W-Mo-Cr compound WMoCr [No. 129], (100) face, 9.1 Å film by HSE12s+SOC (remark: doubtful: it includes the strain energy of another functional's geometry) => γ$_{surf}$ 3.88 J m⁻²
Ir-Ni-Pd compound Ir$_4$Ni$_2$Pd$_3$ [No. 71] by LDA (VWN) => electronic DOS in a window of about ±0.4 eV centered on the Fermi energy 1.496 states/eV per atom
Cs2MgSn [Cmcm] by HSE => Hill-averaged shear modulus G$_H$ 5.13 GPa, E$_{VRH}$ 13.40 GPa, Poisson's ratio from the Hill-averaged bulk and shear moduli 0.307, longitudinal sound speed in the polycrystalline material 2.290 km/s, aggregate shear-wave velocity V$_S$ 1.209 km/s, θ$_D$^el 110.4 K
Ti-Ru-Zn compound Ti$_2$RuZn [No. 123] by r²SCAN => lattice parameter a 3.086 Å, unit-cell parameter c 6.225 Å
zinc lead silicide (Zn$_5$Pb$_3$Si$_4$) [No. 215] by GGA-PBEsol => formation enthalpy 0.34 eV atom⁻¹
ordered Sc$_{0.25}$Ga$_{0.25}$In$_{0.5}$N [No. 6] by optB88-vdW => cell volume per atom 14.7 Å³/atom
PdSi3P4 [I-42m], neutral P vacancy, 32-atom cell by B1WC => calculated HOMO-LUMO gap 0.000 eV
ScHfN2 [P4/mmm], (110) surface, 9.0 Å film by r2SCAN+D3(BJ)+SOC => electronic DOS in a window of about ±0.2 eV centered on the Fermi energy 0.184 states/eV per atom
strontium ruthenium germanide (SrRuGe$_3$) [No. 107], (100) face, 13.3 Å film by HSE => work function Φ 3.79 eV
Zn$_2$HgSeTe$_2$ [No. 1], neutral V$_{\mathrm{Te}}$ defect (site 1 of 4), 24-atom cell by r2SCAN+D3(BJ)-ATM => calculated maximum bandgap in the neighbourhood of the Fermi energy 0.687 eV, calculated HOMO-LUMO gap 0.687 eV
Y-Ag-Al compound YAg$_7$Al$_5$ [No. 5], Ge$_{\mathrm{Al}}$ defect (next to 6 Ag and 4 Al), 1 in 10 by AM05 => electronic DOS in a window of about ±0.4 eV centered on the Fermi energy 0.304 states/eV per atom
ZnCu$_2$SiO$_4$ [No. 12], F$_{\mathrm{O}}$ defect (4-fold site), 1 in 16 by SOGGA11 (remark: doubtful: it includes the strain energy of another functional's geometry) => ΔE$_{sub}$ 0.70 eV
Sc-Pd-Cu compound ScPd$_2$Cu [No. 139], (100) face, 6.0 Å film by r²SCAN => γ$_{surf}$ 1.70 J m⁻²
Sc$_5$PBi$_3$As [No. 44] by r²SCAN => cell volume per atom 24.1 Å³/atom
BaCaS2 [P63/mmc], (11-20) surface, 8.3 Å film by r²SCAN => ionization potential (IP) 4.15 eV
Ru-Co-Cu compound RuCo$_2$Cu [No. 119], (100) face, 5.3 Å film by rMS-RPBEl => electronic DOS in a window of about ±0.2 eV centered on the Fermi energy 0.776 states/eV per atom, spin polarization around the Fermi energy -28.09 %, largest local magnetic moment (spin contribution) 2.077 μ_B
Sc-Ni compound ScNi, slab cut parallel to the (110) plane, about 9 Å thick by LDA => electronic DOS in a window of about ±0.2 eV centered on the Fermi energy 0.667 states/eV per atom
Sc$_4$B$_7$C [No. 65], close pair by r²SCAN => d$_{min}$(C–C) 2.393 Å
ordered Zr$_{0.25}$Ti$_{0.75}$V$_2$ [No. 156], Cr$_{\mathrm{V}}$ defect (site 1 of 4), 1 in 24 by GGA-PBEsol => electronic DOS in a window of about ±0.4 eV centered on the Fermi energy 1.657 states/eV per atom
AgC$_4$NH$_3$I [No. 2], neutral V$_{\mathrm{C}}$ defect (site 4 of 4), 60-atom cell, from the pure elements by r2SCAN+D3(BJ) => formation enthalpy 3.43 eV
lithium aluminum sulfide (Li$_5$AlS$_4$) [No. 11], neutral V$_{\mathrm{S}}$ defect (site 2 of 3), 40-atom cell by GGA-PBEsol => calculated maximum bandgap in the neighbourhood of the Fermi energy 2.360 eV, calculated HOMO-LUMO gap 2.360 eV
Sr-Cu compound Sr$_2$Cu [No. 62] by MACE-MPA-0 (machine-learned potential) => lowest zone-center optical phonon frequency (negative if imaginary) 24.48 cm^-1
WPt9In2 [P4/mmm], Co substituting for Pt (site 3 of 4), 1 in 18 by r²SCAN (remark: doubtful) => total spin magnetic moment of the cell 1.547 μ_B
Ta3Zn2N [P4132] by SevenNet-0 (machine-learned potential) => longitudinal sound speed in the polycrystalline material 4.825 km/s, aggregate shear-wave velocity V$_S$ 2.304 km/s, θ$_D$^el 318.8 K